Compound  Symmetry  System  Method  Remark  Substitution energy [eV]
wolframite-type NiMoO4  P2/c  Zr substituting for Ni, 1 in 4  r²SCAN+rVV10  not the ground state  -5.42
4H-zinc monosulfide  -  Sn incorporated on the S sublattice (site 1 of 2), 1 in 16  PET-OMat-S (machine-learned potential)  -  4.15
copper(I) tetracyanoborate  P4̄3m  Re incorporated on the Cu sublattice, 1 in 4  LDA  doubtful: it includes the strain energy of another functional's geometry  3.21
CuAl₅  P4/mmm  Zn incorporated on the Al sublattice (site 1 of 3), 1 in 20  PBEsol  -  0.01